Cu2HgSiS4 [Pmn21] was studied in r2SCANh, where its total magnetic moment per atom equals 0.00 μ_B/atom.